| Crystal | Case | Functional | Remark | Result |
|---|---|---|---|---|
| CH3OH adsorbed on Ru(0001) precovered with 1.3 (Cp) per nm² | 1.59 nm² cell | rev-vdW-DF2 | - | net Bader charge of the adsorbate -0.01 e; Δφ on adsorption -0.32 eV; highest-frequency harmonic mode of the adsorbate 3423 cm-1 |
| CHC(O)CHC(CH)O adsorbed on Ir(100) | - | rev-vdW-DF2 | - | net Bader charge of the adsorbate -1.04 e; ΔΦ upon adsorption (1 adsorbate per 1.19 nm²) -0.42 eV; highest-frequency harmonic mode of the adsorbate 3073 cm-1 |
| CH3 adsorbed on Si-terminated PtSi(011) (axes b < a < c) precovered with 6.3 Cl per nm² | 1.58 nm² cell | rev-vdW-DF2 | the surface itself rearranges | net Bader charge of the adsorbate -0.58 e; Δφ on adsorption -0.18 eV; highest-frequency harmonic mode of the adsorbate 3039 cm-1 |
| Hf(CH3O)(MeCp)2(CH3)(NH) adsorbed on Hf/N-terminated HfN(100) | - | rev-vdW-DF2 | some starts fell apart, so it may be short-lived | net Bader charge of the adsorbate -1.45 e; ΔΦ upon adsorption (1 adsorbate per 1.54 nm²) 0.16 eV; highest-frequency harmonic mode of the adsorbate 3393 cm-1 |
| NH₂ on PF₃-precovered Rh(111) (3.0 PF₃/nm²) | supercell area of 1.01 nm² | rev-vdW-DF2 | - | net Bader charge of the adsorbate -0.20 e; Δφ on adsorption -0.30 eV; highest-frequency harmonic mode of the adsorbate 3409 cm-1 |
| adsorbed ZrCl₂ on the Al-terminated ZrAl₃(110) slab in the D0₂₃ structure | - | rev-vdW-DF2 | - | net Bader charge of the adsorbate -0.03 e; ΔΦ upon adsorption (1 adsorbate per 1.47 nm²) 0.35 eV; highest-frequency harmonic mode of the adsorbate 352 cm-1 |
| SiH2Cl adsorbed on Si-terminated C54-TiSi2(111) precovered with 1.7 C6H6 per nm² | 1.82 nm² cell | rev-vdW-DF2 | - | net Bader charge of the adsorbate -0.42 e; Δφ on adsorption 0.32 eV; highest-frequency harmonic mode of the adsorbate 2064 cm-1 |
| adsorbed Ru(CO)₃ on Al/Ru-terminated RuAl(110) | - | rev-vdW-DF2 | - | net Bader charge of the adsorbate -2.13 e; ΔΦ upon adsorption (1 adsorbate per 1.01 nm²) 0.64 eV; highest-frequency harmonic mode of the adsorbate 1543 cm-1 |